DFT results

Task: estimate the r2SCAN result for P substituting Si at the Σ3 (112)[1-10] symmetric tilt GB in Fm3̄m fluorite CoSi2 (replacing Si at the most compressed boundary site, coverage of one solute atom per 1.04 nm²) (remark: not checked against measurements).
Answer: impurity segregation energy with respect to a substitutional lattice site in bulk CoSi2 (negative if bound) 0.13 eV